Relaxed structures from a DFT study of these cases:
- C on O's site with added H near the interface of amorphous Al2O3 on amorphous InGaZn4O7
- C on O's site near the interface of amorphous Al2O3 on amorphous InGaZn4O7

They can include metastable forms and reference structures, such as a clean host or a free molecule. Learned potentials proposed many of the starting structures, and made any amorphous part.

A periodic cell (Al52CGa11HIn11O154Zn44, charge +5), relaxed in r2SCAN:
274
Lattice="11 0 0 0 11 0 0 0 25.5228" pbc="T T T"
Zn 3.571 4.426 0.067
Zn 0.55 1.36 0.166
O 5.535 3.947 0.178
O 8.555 7.747 0.201
Al 10.663 4.611 0.401
Zn 2.235 6.991 0.422
Zn 5.089 8.675 0.398
Ga 6.639 0.492 0.535
Zn 10.502 7.904 0.466
O 6.985 9.719 0.611
In 7.534 5.813 0.667
O 3.206 8.868 0.806
Zn 8.618 2.316 1.403
O 6.009 7.204 1.43
O 2.981 5.602 1.464
O 3.938 1.887 1.657
O 10.417 1.557 1.806
O 6.879 1.36 2.14
O 7.752 3.982 2.058
O 0.884 7.598 2.11
In 7.729 8.438 2.144
In 5.706 3.178 2.235
O 10.819 4.486 2.196
Zn 4.472 6.507 2.361
Zn 1.349 5.691 2.592
O 8.7 6.608 2.628
Zn 2.374 8.878 2.637
Zn 10.651 10.876 2.708
Ga 3.054 0.954 2.986
O 9.529 9.335 2.992
O 1.652 10.69 2.954
Zn 0.324 2.753 3.155
O 4.905 4.861 3.293
Zn 10.463 7.634 3.474
In 8.936 4.784 3.623
O 3.801 7.875 3.624
O 6.956 9.553 3.706
Zn 6.313 0.565 3.82
O 2.149 2.393 3.815
O 4.379 10.944 3.775
O 5.409 2.458 4.367
Zn 5.237 8.945 4.413
O 1.946 5.442 4.458
In 3.444 3.838 4.572
Ga 8.67 9.99 4.639
O 10.179 3.335 4.718
O 10.293 0.151 4.771
Zn 5.767 5.751 4.789
O 1.006 8.403 4.818
Zn 1.109 10.376 4.94
O 9.957 6.342 5.071
Zn 2.657 7.243 5.08
O 7.572 4.979 5.288
O 7.663 0.417 5.366
Zn 4.279 0.537 5.626
O 6.385 7.364 5.581
In 0.359 4.809 5.721
Zn 9.408 1.577 5.844
Ga 8.166 6.852 5.87
O 8.929 8.662 5.936
O 4.637 4.666 6.032
O 2.409 0.187 6.146
In 6.409 3.2 6.093
O 4.959 9.708 6.202
In 10.838 7.977 6.505
O 1.748 3.547 6.671
Zn 6.598 10.7 6.841
Zn 1.466 1.635 6.876
O 3.341 7.588 6.863
O 5.404 1.394 7.017
O 8.191 2.473 7.124
Zn 5.379 8.059 7.211
Zn 2.944 9.546 7.249
O 0.525 6.14 7.438
O 10.692 1.38 7.565
O 0.953 9.172 7.737
O 8.627 6.73 7.757
Zn 4.616 5.139 7.883
O 6.109 3.901 8.161
Zn 2.219 6.891 8.229
Zn 7.28 5.387 8.433
O 6.715 9.539 8.398
Zn 0.074 10.705 8.446
Zn 4.164 1.168 8.483
Zn 9.686 2.763 8.493
Ga 1.899 3.806 8.501
Zn 6.908 2.17 8.613
O 5.727 6.673 8.583
O 2.518 2.096 8.871
Zn 10.217 5.645 8.852
O 3.863 10.267 8.859
O 3.051 5.126 9.027
In 8.259 8.348 9.063
O 8.732 4.425 9.289
O 0.35 3.946 9.485
O 9.471 9.996 9.56
O 5.636 1.358 9.86
O 2.389 7.58 10.009
Zn 5.648 10.217 9.973
O 8.575 1.932 10.063
O 1.148 10.848 10.149
O 10.312 6.953 10.311
Zn 5.574 7.26 10.382
In 2.857 9.556 10.549
Ga 8.49 0.197 10.652
In 2.02 1.623 10.86
Ga 8.315 3.604 10.908
Zn 3.438 5.23 10.936
O 7.517 7.571 10.906
Ga 0.972 7.151 11.039
Zn 10.813 9.831 11.102
O 4.754 8.823 11.198
Ga 5.359 2.367 11.335
O 3.65 3.211 11.396
O 6.572 3.772 11.427
Zn 0.259 4.279 11.448
O 7.024 10.474 11.377
O 3.381 0.288 11.714
Zn 9.02 6.723 11.801
O 9.389 4.762 11.93
O 4.858 6.124 11.905
O 1.631 5.66 12.033
O 0.532 2.448 12.115
O 0.798 8.602 12.113
O 9.623 10.951 12.117
Zn 7.443 9.029 12.522
Zn 6.282 5.192 12.711
Ga 10.101 1.492 12.9
Zn 4.696 7.895 12.925
O 8.458 2.415 13.044
O 5.531 1.492 13.052
Al 3.972 0.555 13.327
Zn 3.444 3.388 13.292
O 8.879 7.909 13.487
Zn 9.098 4.275 13.798
Al 2.022 6.198 13.77
O 3.032 7.642 13.836
Zn 10.786 8.427 13.796
Ga 7.178 1.452 13.953
O 2.897 1.709 14.041
O 5.256 3.923 14.063
O 6.308 8.328 14.074
O 7.601 5.504 14.187
Zn 1.179 2.469 14.31
O 4.185 10.081 14.282
O 2.727 4.713 14.417
O 10.754 1.172 14.532
O 10.768 3.937 14.498
O 0.555 6.779 14.55
O 7.149 10.728 14.586
O 1.086 9.676 14.68
Al 7.72 7.393 14.9
Al 2.745 9.073 14.866
Al 5.718 9.77 15.215
C 5.396 3.829 15.304
Al 0.153 10.864 15.581
O 7.851 1.814 15.836
Al 6.887 5.039 15.774
O 4.453 3.174 15.965
O 9.53 10.157 15.998
O 6.467 6.65 16.139
Al 7.981 0.024 16.167
Al 10.921 3.959 16.204
Al 2.821 4.396 16.21
O 1.554 3.192 16.288
Al 0.715 6.787 16.291
O 8.954 7.397 16.338
O 2.388 6.156 16.388
O 3.156 8.877 16.526
O 5.35 0.261 16.556
O 6.574 9.116 16.673
O 8.068 4.369 16.837
O 10.68 5.528 16.946
O 0.838 0.437 17.021
O 0.442 8.322 17.14
Al 9.726 8.808 17.127
Al 4.737 1.748 17.198
Al 8.441 2.63 17.339
O 10.201 2.846 17.279
Al 1.46 1.919 17.594
Al 8.999 5.766 17.647
H 5.996 3.699 17.774
Al 6.388 7.554 17.766
O 7.685 0.121 17.905
O 3.191 1.58 17.934
Al 3.395 6.338 17.86
Al 2.04 8.954 17.857
O 3.268 4.55 17.988
Al 6.046 10.362 18.044
O 5.982 2.794 18.123
O 5.048 6.498 18.398
O 7.726 6.636 18.576
O 2.429 7.435 18.722
O 9.469 9.492 18.733
O 8.832 2.044 19.026
O 1.159 2.938 19.012
O 5.731 8.888 18.988
O 2.29 10.23 19.004
O 9.332 4.727 19.135
Al 10.297 3.186 19.217
Al 8.954 0.244 19.308
O 5.171 0.454 19.301
Al 3.353 0.602 19.448
Al 2.568 4.117 19.641
Al 5.723 3.144 19.918
O 1.196 5.35 20.046
O 6.504 4.712 20.081
Al 5.271 5.976 20.114
O 3.927 2.937 20.182
Al 8.218 5.672 20.184
O 0.717 8.54 20.246
Al 9.996 8.628 20.157
O 10.669 0.363 20.305
Al 1.918 7.116 20.403
O 9.323 7.095 20.468
Al 1.195 10.271 20.541
O 3.664 5.496 20.596
Al 4.959 8.695 20.592
O 7.788 10.877 20.61
Al 6.169 0.422 21.001
O 2.432 0.568 20.961
O 10.55 3.121 21.011
O 3.269 8.349 21.038
O 5.87 7.25 21.164
O 5.945 2.136 21.298
Al 0.597 4.478 21.464
O 5.224 10.075 21.615
O 9.534 9.258 21.729
Al 10.745 1.513 21.759
Al 4.201 2.632 21.994
O 2.219 3.801 22.017
O 8.424 5.585 22.029
O 1.829 6.626 22.151
Al 9.045 7.338 22.226
Al 8.424 10.532 22.304
Al 3.306 5.358 22.523
O 0.91 10.183 22.461
O 9.221 1.188 22.571
Al 2.309 0.385 22.764
O 4.721 4.12 22.832
Al 2.991 8.081 22.811
O 3.964 1.157 22.915
O 6.819 0.341 22.978
O 1.038 1.723 23.025
O 10.815 4.845 23.017
O 7.643 7.982 23.019
O 4.234 6.838 23.14
Al 5.99 7.261 23.101
O 10.452 7.529 23.307
O 7.553 3.43 23.404
Al 8.966 4.614 23.372
Al 5.044 10.557 23.42
Al 10.605 9.353 23.458
O 3.261 9.827 23.51
Al 7.863 1.711 23.569
Al 0.826 6.383 23.712
Al 1.618 3.35 23.824
Al 6.049 4.261 24.012
O 8.955 9.993 23.974
O 2.284 5.129 24.093
O 5.747 8.889 24.091
O 6.555 5.919 24.197
O 1.94 7.866 24.256
Al 7.705 8.897 24.595
O 3.041 2.803 24.738
Al 2.12 9.573 25.04
O 5.051 0.389 25.118
O 0.417 3.217 25.184
O 9.069 4.755 25.153
O 0.3 9.54 25.164
O 2.173 0.367 25.348
O 7.968 1.5 25.285
Al 3.632 1.384 25.5
O 0.344 6.164 25.473

A periodic cell (Al52CGa11HIn11O154Zn44, charge +5), relaxed in r2SCAN:
274
Lattice="11 0 0 0 11 0 0 0 25.5228" pbc="T T T"
Al 3.628 1.387 0.027
Zn 3.556 4.4 0.061
Zn 0.55 1.352 0.175
O 5.514 3.915 0.18
O 8.563 7.764 0.223
Al 10.676 4.597 0.386
Zn 2.262 6.978 0.391
Zn 10.518 7.915 0.444
Zn 5.091 8.685 0.416
Ga 6.643 0.509 0.526
O 6.985 9.735 0.623
In 7.551 5.832 0.68
O 3.208 8.856 0.808
Zn 8.622 2.329 1.397
O 6.02 7.218 1.449
O 2.985 5.597 1.456
O 3.938 1.915 1.692
O 10.414 1.565 1.82
O 6.881 1.373 2.135
O 7.752 3.995 2.059
O 0.875 7.607 2.104
In 5.71 3.189 2.236
O 10.828 4.48 2.185
In 7.732 8.456 2.158
Zn 4.47 6.512 2.352
Zn 1.347 5.702 2.571
O 8.702 6.62 2.648
Zn 2.364 8.882 2.624
Zn 10.647 10.889 2.727
Ga 3.045 0.957 2.995
O 9.527 9.348 3.02
O 1.648 10.69 2.977
Zn 0.329 2.759 3.156
O 4.909 4.871 3.293
Zn 10.462 7.639 3.467
In 8.942 4.787 3.62
O 3.8 7.883 3.614
O 6.957 9.57 3.723
Zn 6.32 0.58 3.814
O 2.144 2.392 3.841
O 4.382 10.954 3.776
O 5.412 2.465 4.376
O 1.948 5.447 4.442
Zn 5.218 8.977 4.393
In 3.451 3.847 4.564
O 10.183 3.348 4.721
Ga 8.672 10.001 4.663
O 10.299 0.159 4.795
Zn 5.775 5.764 4.78
O 1.008 8.409 4.817
Zn 1.116 10.379 4.95
O 9.959 6.358 5.078
Zn 2.656 7.249 5.065
O 7.577 4.982 5.285
O 7.668 0.443 5.369
Zn 4.277 0.562 5.622
O 6.402 7.373 5.572
In 0.37 4.82 5.712
Zn 9.41 1.594 5.853
Ga 8.177 6.852 5.863
O 4.642 4.68 6.027
O 8.926 8.68 5.979
In 6.413 3.216 6.096
O 2.414 0.197 6.157
O 4.952 9.722 6.197
In 10.851 7.987 6.505
O 1.753 3.56 6.675
Zn 1.46 1.653 6.848
O 3.344 7.596 6.846
Zn 6.584 10.73 6.826
O 5.396 1.415 7.025
O 8.195 2.496 7.138
Zn 5.367 8.06 7.174
Zn 2.953 9.556 7.259
O 0.545 6.148 7.426
O 10.696 1.401 7.566
O 0.964 9.175 7.748
O 8.638 6.721 7.753
Zn 4.615 5.146 7.877
O 6.111 3.918 8.167
Zn 2.241 6.884 8.217
Zn 7.281 5.4 8.447
O 6.706 9.595 8.39
Zn 0.101 10.729 8.434
Zn 4.152 1.181 8.487
Zn 9.689 2.783 8.504
Ga 1.897 3.803 8.507
Zn 6.903 2.186 8.618
O 5.728 6.694 8.558
Zn 10.231 5.643 8.825
O 2.515 2.104 8.892
O 3.864 10.278 8.876
O 3.059 5.115 9.033
In 8.25 8.393 8.967
O 8.728 4.458 9.33
O 0.342 3.954 9.484
O 9.481 9.998 9.545
O 5.629 1.381 9.867
O 2.493 7.568 9.99
Zn 5.648 10.257 9.966
O 8.58 1.947 10.061
O 1.16 10.87 10.138
O 10.422 6.942 10.278
Zn 5.563 7.283 10.349
Ga 8.516 0.209 10.641
In 2.862 9.563 10.572
O 7.538 7.595 10.83
In 2.022 1.629 10.883
Ga 8.311 3.599 10.931
Zn 3.474 5.206 10.939
Ga 1.07 7.141 11.015
Zn 10.831 9.82 11.067
O 4.798 8.851 11.215
Ga 5.36 2.354 11.365
O 3.657 3.206 11.419
Zn 0.253 4.3 11.45
O 7.031 10.525 11.369
O 6.571 3.767 11.462
Zn 9.056 6.698 11.641
O 3.387 0.287 11.737
O 4.886 6.146 11.886
O 9.372 4.77 11.965
O 1.664 5.656 12.043
O 0.957 8.652 12.03
O 0.533 2.479 12.127
O 9.665 10.962 12.089
Zn 7.424 9.006 12.399
Zn 6.265 5.188 12.736
Ga 10.107 1.502 12.898
Zn 4.718 7.913 12.912
O 8.45 2.411 13.043
O 5.519 1.478 13.085
Zn 3.442 3.342 13.321
O 9.044 7.96 13.255
Al 3.959 0.535 13.362
Zn 10.942 8.467 13.711
Zn 9.052 4.268 13.831
Al 2.041 6.166 13.794
O 3.094 7.591 13.878
Ga 7.159 1.471 13.99
O 5.229 3.946 14.048
O 2.861 1.674 14.065
O 6.422 8.243 14.099
Zn 1.161 2.522 14.344
O 7.576 5.62 14.27
O 4.241 10.038 14.288
O 2.666 4.649 14.436
O 10.765 1.175 14.523
O 0.566 6.793 14.529
O 10.707 3.941 14.562
Al 8.012 7.444 14.61
O 1.17 9.701 14.649
O 7.205 10.72 14.635
Al 2.797 9.04 14.89
C 5.39 3.825 15.295
Al 5.749 9.849 15.297
H 5.692 7.11 15.521
Al 0.228 10.879 15.564
O 7.812 1.898 15.812
Al 6.81 5.064 15.83
O 4.459 3.176 15.96
O 9.603 10.197 15.972
Al 8.132 0.165 16.129
Al 2.783 4.364 16.245
O 8.835 7.508 16.173
O 1.476 3.191 16.339
Al 10.801 3.896 16.278
O 5.9 6.504 16.253
Al 0.695 6.748 16.281
O 2.368 6.129 16.387
O 5.363 0.267 16.554
O 3.138 8.819 16.552
O 6.34 8.983 16.729
O 8.026 4.444 16.833
O 10.607 5.537 16.948
O 0.888 0.463 17.004
O 0.392 8.295 17.092
Al 9.681 8.814 17.076
Al 4.886 1.804 17.259
O 9.972 2.86 17.344
Al 8.101 2.681 17.507
Al 1.549 1.903 17.623
Al 8.981 5.665 17.734
O 7.714 0.048 17.831
O 3.278 1.587 17.936
Al 3.38 6.317 17.881
Al 6.292 7.573 17.909
Al 1.986 8.895 17.851
O 3.238 4.54 18.011
Al 6.054 10.326 18.034
O 6.229 2.683 18.072
O 7.709 6.641 18.49
O 4.966 6.564 18.581
O 2.355 7.386 18.714
O 9.464 9.457 18.708
O 1.13 2.902 19.016
O 2.255 10.191 18.962
O 8.739 1.992 19.127
O 5.825 8.905 19.102
Al 10.223 3.099 19.222
O 9.265 4.68 19.212
Al 8.94 0.207 19.307
O 5.167 0.378 19.302
Al 3.368 0.517 19.393
Al 2.554 4.098 19.688
Al 5.83 3.131 19.754
O 1.15 5.339 20.05
O 6.503 4.735 20.117
Al 9.968 8.601 20.146
O 4.011 3.003 20.153
Al 8.159 5.65 20.245
Al 5.218 5.935 20.228
O 0.69 8.507 20.235
O 10.659 0.332 20.284
Al 1.901 7.079 20.412
O 9.23 7.097 20.467
Al 1.18 10.241 20.513
Al 4.974 8.668 20.643
O 7.778 10.805 20.602
O 3.591 5.512 20.652
O 2.438 0.538 20.896
Al 6.168 0.394 20.962
O 10.526 3.079 21.017
O 3.264 8.344 21.037
O 6.032 2.133 21.192
O 5.862 7.219 21.238
Al 0.542 4.458 21.452
O 5.235 10.059 21.643
O 9.53 9.239 21.73
Al 10.75 1.473 21.75
Al 4.377 2.622 21.915
O 2.16 3.818 21.997
O 8.396 5.595 22.072
O 1.804 6.646 22.17
Al 9.02 7.346 22.243
Al 8.41 10.514 22.3
O 0.919 10.172 22.422
Al 3.27 5.343 22.537
O 9.227 1.161 22.564
Al 2.351 0.384 22.683
O 4.012 1.165 22.827
O 4.729 4.116 22.825
Al 2.968 8.084 22.813
O 6.821 0.349 22.98
O 1.065 1.683 23.006
O 10.781 4.856 23.009
Al 5.968 7.261 23.149
O 7.626 7.982 23.055
O 4.204 6.836 23.174
O 10.434 7.532 23.321
O 7.548 3.424 23.416
Al 8.958 4.609 23.389
Al 10.609 9.359 23.44
Al 5.051 10.578 23.419
O 3.245 9.864 23.517
Al 7.878 1.704 23.563
Al 0.803 6.378 23.707
Al 1.633 3.312 23.79
Al 6.042 4.256 24.028
O 8.955 9.991 23.971
O 2.27 5.106 24.098
O 5.732 8.901 24.113
O 6.536 5.916 24.24
O 1.924 7.884 24.263
Al 7.707 8.909 24.612
O 3.04 2.77 24.729
O 5.048 0.418 25.116
O 0.41 3.197 25.15
O 0.297 9.569 25.148
Al 2.119 9.594 25.052
O 9.068 4.749 25.169
O 7.988 1.499 25.282
O 2.184 0.357 25.485
O 0.346 6.159 25.473

A periodic cell (Al52CGa11HIn11O154Zn44, charge +5), relaxed in r2SCAN:
274
Lattice="11 0 0 0 11 0 0 0 25.5228" pbc="T T T"
Zn 3.585 4.414 0.041
Zn 0.596 1.367 0.179
O 5.555 3.95 0.165
O 8.587 7.738 0.195
Al 10.714 4.591 0.369
Zn 2.267 7.015 0.439
Zn 10.538 7.892 0.446
Zn 5.124 8.673 0.403
Ga 6.679 0.497 0.53
O 7.028 9.725 0.609
In 7.573 5.813 0.668
O 3.244 8.881 0.812
Zn 8.643 2.333 1.392
O 3.006 5.594 1.443
O 6.04 7.203 1.432
O 3.954 1.906 1.658
O 10.442 1.567 1.795
O 6.9 1.373 2.131
O 7.769 3.993 2.053
O 0.91 7.6 2.102
In 7.754 8.44 2.145
In 5.724 3.192 2.232
O 10.852 4.472 2.166
Zn 4.489 6.513 2.352
Zn 1.367 5.685 2.574
O 8.732 6.611 2.616
Zn 2.393 8.894 2.638
Zn 10.658 10.886 2.705
Ga 3.064 0.966 2.984
O 9.545 9.342 2.994
O 1.661 10.701 2.952
Zn 0.332 2.763 3.158
O 4.916 4.871 3.29
Zn 10.488 7.644 3.471
In 8.943 4.797 3.628
O 3.814 7.878 3.62
O 6.966 9.566 3.697
Zn 6.322 0.582 3.816
O 2.159 2.405 3.807
O 4.389 10.959 3.77
O 5.426 2.473 4.36
O 1.947 5.453 4.449
Zn 5.25 8.954 4.412
In 3.449 3.852 4.562
Ga 8.673 10.004 4.638
O 10.181 3.353 4.709
O 10.29 0.171 4.768
Zn 5.765 5.767 4.792
O 1.009 8.417 4.814
Zn 1.105 10.392 4.94
O 9.957 6.357 5.071
Zn 2.662 7.254 5.076
O 7.572 4.999 5.286
O 7.662 0.427 5.372
Zn 4.275 0.55 5.622
O 6.38 7.382 5.582
In 0.359 4.829 5.72
Zn 9.399 1.587 5.86
Ga 8.161 6.868 5.88
O 8.927 8.674 5.932
O 4.628 4.683 6.028
O 2.402 0.214 6.139
In 6.404 3.217 6.097
O 4.949 9.722 6.195
In 10.835 7.995 6.502
O 1.728 3.56 6.674
Zn 6.586 10.717 6.844
Zn 1.447 1.643 6.895
O 3.324 7.606 6.867
O 5.39 1.412 7.016
O 8.179 2.494 7.133
Zn 5.372 8.08 7.217
Zn 2.931 9.567 7.236
O 0.505 6.159 7.446
O 10.668 1.4 7.577
O 0.937 9.208 7.724
O 8.603 6.752 7.768
Zn 4.59 5.155 7.882
O 6.088 3.923 8.157
Zn 2.197 6.918 8.237
O 6.695 9.54 8.39
Zn 4.139 1.204 8.481
Zn 9.663 2.79 8.514
Ga 1.864 3.829 8.502
Zn 7.251 5.413 8.455
Zn 0.036 10.718 8.458
Zn 6.889 2.2 8.627
O 5.695 6.689 8.587
O 3.84 10.298 8.845
O 2.483 2.117 8.875
Zn 10.18 5.675 8.855
O 3.018 5.151 9.021
In 8.241 8.366 9.094
O 8.697 4.454 9.32
O 0.313 3.965 9.485
O 9.445 10.024 9.577
O 5.601 1.39 9.86
O 2.325 7.617 10.016
Zn 5.617 10.234 9.956
O 8.538 1.967 10.077
O 1.105 10.872 10.161
O 10.26 6.977 10.323
Zn 5.543 7.288 10.383
In 2.824 9.592 10.529
Ga 8.453 0.228 10.656
In 1.963 1.657 10.865
Ga 8.266 3.634 10.939
Zn 3.381 5.245 10.933
O 7.472 7.603 10.926
Ga 0.918 7.186 11.057
Zn 10.778 9.879 11.148
O 4.705 8.849 11.188
Ga 5.312 2.389 11.339
O 3.598 3.233 11.396
O 6.515 3.804 11.432
Zn 0.19 4.314 11.447
O 6.983 10.492 11.35
O 3.336 0.323 11.701
Zn 8.966 6.766 11.825
O 4.796 6.146 11.885
O 9.331 4.804 11.966
O 1.577 5.677 12.033
O 0.469 2.487 12.121
O 9.569 10.998 12.134
O 0.727 8.617 12.151
Zn 7.399 9.122 12.588
Zn 6.22 5.232 12.706
Ga 10.026 1.545 12.926
Zn 4.638 7.905 12.904
O 5.462 1.534 13.065
O 8.386 2.46 13.065
Al 3.91 0.579 13.321
Zn 3.405 3.381 13.295
O 8.836 7.96 13.528
Zn 9.006 4.338 13.84
Al 1.965 6.175 13.778
O 2.986 7.616 13.836
Zn 10.754 8.434 13.849
Ga 7.111 1.472 13.982
O 2.826 1.714 14.05
O 5.162 3.988 14.083
O 6.231 8.315 14.08
O 7.488 5.581 14.19
O 4.134 10.091 14.249
Zn 1.12 2.544 14.275
O 2.567 4.637 14.434
O 7.106 10.674 14.429
O 10.729 1.198 14.531
O 10.659 3.937 14.552
O 0.519 6.772 14.579
O 1.071 9.691 14.715
Al 7.688 7.435 14.914
Al 2.72 9.062 14.853
Al 5.667 9.777 15.168
C 5.313 3.892 15.324
Al 0.131 10.901 15.58
O 7.668 1.683 15.818
Al 6.753 5.139 15.791
O 4.411 3.197 15.993
O 9.532 10.118 15.964
Al 7.901 10.829 16.07
Al 2.71 4.335 16.245
O 6.424 6.772 16.172
O 1.425 3.124 16.341
Al 10.78 3.84 16.263
Al 0.718 6.714 16.313
O 2.411 6.122 16.392
O 8.984 7.396 16.378
O 3.204 8.876 16.495
O 5.321 0.237 16.564
O 6.769 9.267 16.585
O 8.113 4.662 16.692
H 8.729 3.818 16.827
O 10.707 5.455 16.998
O 0.731 0.472 17.064
Al 9.786 8.807 17.122
Al 4.845 1.806 17.21
O 9.645 2.902 17.193
O 0.483 8.268 17.153
Al 1.533 1.854 17.645
Al 7.996 2.03 17.631
Al 9.038 5.878 17.666
Al 6.399 7.522 17.819
Al 2.095 8.892 17.832
O 7.755 0.206 17.877
Al 3.413 6.248 17.876
O 3.267 1.572 17.953
O 3.181 4.486 18.023
Al 6.074 10.377 18.021
O 6.245 2.591 18.077
O 5.071 6.425 18.402
O 7.753 6.696 18.625
O 2.507 7.41 18.715
O 9.514 9.465 18.742
O 5.749 8.863 18.902
O 2.305 10.203 18.946
O 1.009 2.897 18.959
O 9.287 4.737 19.129
O 8.877 1.922 19.226
Al 10.18 3.178 19.238
O 5.212 0.341 19.338
Al 9.099 0.157 19.423
Al 3.42 0.509 19.41
Al 5.854 3.12 19.748
Al 2.579 4.108 19.736
O 1.19 5.37 20.021
O 6.548 4.705 20.089
Al 5.294 5.93 20.122
O 4.042 2.979 20.152
Al 8.21 5.678 20.203
O 0.777 8.506 20.223
Al 10.062 8.576 20.162
O 10.754 0.311 20.342
Al 1.977 7.089 20.391
O 9.393 7.052 20.489
Al 1.27 10.219 20.544
O 3.66 5.531 20.588
Al 5.006 8.676 20.561
O 7.834 10.76 20.612
O 2.511 0.514 20.916
Al 6.236 0.378 20.998
O 10.524 3.139 21.03
O 3.312 8.369 21.018
O 5.913 7.234 21.127
O 6.089 2.121 21.178
Al 0.556 4.521 21.434
O 5.314 10.013 21.624
Al 10.787 1.523 21.742
O 9.614 9.238 21.728
Al 4.444 2.6 21.912
O 2.188 3.848 21.909
O 8.415 5.6 22.048
O 1.865 6.651 22.146
Al 9.092 7.33 22.241
Al 8.468 10.483 22.316
Al 3.33 5.35 22.492
O 1.01 10.134 22.459
O 9.272 1.152 22.558
Al 2.403 0.378 22.713
O 4.08 1.145 22.822
O 4.77 4.11 22.794
Al 3.031 8.087 22.796
O 6.869 0.338 22.963
O 1.122 1.705 22.959
O 10.815 4.887 23.001
O 7.678 8.011 22.991
O 4.276 6.833 23.107
Al 6.031 7.263 23.086
O 10.491 7.529 23.331
O 7.583 3.417 23.399
Al 8.984 4.617 23.371
Al 5.106 10.544 23.412
Al 10.671 9.348 23.455
O 3.327 9.84 23.509
Al 7.921 1.701 23.557
Al 0.871 6.38 23.705
Al 1.683 3.32 23.758
Al 6.08 4.266 24.005
O 2.321 5.095 24.045
O 9.008 9.976 23.978
O 5.794 8.878 24.104
O 6.596 5.923 24.189
O 2.002 7.864 24.258
Al 7.744 8.892 24.598
O 3.102 2.779 24.685
Al 2.168 9.582 25.032
O 5.093 0.402 25.103
O 0.466 3.202 25.121
O 9.104 4.739 25.152
O 0.351 9.536 25.161
O 8.017 1.492 25.275
O 2.216 0.371 25.364
Al 3.673 1.386 25.509
O 0.398 6.149 25.463
